Computed values

Br$_6$Cl$_2$Ta$_3$, two-dimensional (2D) nanosheet | DFT-LDA (remark: doubtful: it includes the strain energy of another functional's geometry) | energy of mixing from Ta3Br8 and Ta3Cl8 as such sheets 11.55 meV/atom